GGA-PBEsol run on Hf₂ZrSiSe₈ (P4̄2m) finished: Debye temperature derived from elastic moduli = 206.1 K
LDA run on MnPt₃Ni₄ (P4/mmm), -0.5% biaxial strain in the (001) plane (remark: not the ground state) finished: density of states N(E) averaged over approximately E_F ± 0.2 eV = 1.508 states/eV per atom, near-E_F spin polarization = -14.57 %, maximum local spin moment = 0.886 μB
rev-vdW-DF2 run on NbPt₃S₈ (P3̄m1), +3.6% biaxial strain in the (0001) plane finished: density of states N(E) averaged over approximately E_F ± 0.4 eV = 0.279 states/eV per atom, E_strained − E_unstrained = 28.09 meV/atom, average in-plane stress (tensile positive) = 6.645 GPa
PBEsol+SOC run on IrCo₅ (P6̄2m) finished: density of states N(E) averaged over approximately E_F ± 0.2 eV = 1.112 states/eV per atom, maximum local spin moment = 1.682 μB, max. abs. orbital moment on a single atom = 0.126 μB